B1 Co1 Fe2 [I-4, tetragonal] was studied in PBE, where its ρ_calc equals 7.87 g/cm3, its energy above the lowest-energy combination of other phases equals 30 meV per atom, its crystal binding energy relative to isolated atoms equals 5.49 eV/atom and its DOS at E_F equals 0.77 per eV per atom. Within r²SCAN, Au2 Cs1 Na1 [P4/mmm, tetragonal] is found to have a ρ_calc of 7.80 g/cm3, a crystal binding energy relative to isolated atoms of 2.43 eV/atom and a DOS at E_F of 0.057 per eV per atom. Within r²SCAN, yttrium monohydride (YH) [Fm-3m, cubic] is found to have a ρ_calc of 4.33 g/cm3, a crystal binding energy relative to isolated atoms of 3.80 eV/atom and a DOS at E_F of 0.431 per eV per atom. Within r²SCAN, Bi1 Li2 Na1 O4 [P2/c, monoclinic] is found to have a ρ_calc of 4.93 g/cm3, an energy above the lowest-energy combination of other phases of 100 meV per atom and a crystal binding energy relative to isolated atoms of 3.76 eV/atom. Ca1 Pt1 Sb1 [Pnma, orthorhombic] was studied in r²SCAN, where its ρ_calc equals 8.85 g/cm3, its crystal binding energy relative to isolated atoms equals 4.52 eV/atom and its DOS at E_F equals 0.42 per eV per atom. Ca1 Cu2 Ge2 [I4/mmm, tetragonal] was studied in r²SCAN, where its ρ_calc equals 6.02 g/cm3, its crystal binding energy relative to isolated atoms equals 3.94 eV/atom and its DOS at E_F equals 0.30 per eV per atom. tetragonal double perovskite barium holmium tantalate was studied in r²SCAN, where its ρ_calc equals 7.93 g/cm3 and its energy above the lowest-energy combination of other phases equals -90 meV per atom. Ir1 K4 O5 [I4, tetragonal] was studied in r²SCAN, where its ρ_calc equals 4.09 g/cm3 and its crystal binding energy relative to isolated atoms equals 3.82 eV/atom.